First-principles data

Eu2In (space group Pnma), 151Eu Mössbauer resonance / r²SCAN / mean isomer shift δ with respect to EuF3: -7.2 mm/s
Eu3Gd(PO4)4 (space group Cm), 151Eu Mössbauer resonance / r²SCAN / mean isomer shift δ with respect to EuF3: 1.1 mm/s
Eu3BiO7 (space group P-1), 151Eu Mössbauer resonance / r²SCAN / mean isomer shift δ with respect to EuF3: 1.1 mm/s
Eu2CdAs2 (space group Cmc2_1), 151Eu Mössbauer resonance / r2SCAN+rVV10 / mean isomer shift δ with respect to EuF3: -10.3 mm/s